DFT results

At the DFT (r2SCAN) level, the (11-1) surface of Y6FeNi (space group P21/m) shows a surface energy of 1.1 J/m2.
At the DFT (r2SCAN) level, a (01$\bar{1}$2)-oriented surface of rhombohedral BaIn$_2$Sb$_2$Sn$_2$ (space group R$\bar{3}$m) shows a surface energy of 0.5 J/m2.